Simulation summary

When a W-for-Si substitution in 3C-carborundum in F4̄3m (net charge: +1, unpaired electrons: 1) is calculated with HSE06 (remark: from a small supercell, whose images affect the defect strongly; the force constants are rough), the stretching force constant between tungsten and each of its 4 nearest carbon atoms is 16.8 eV/Å².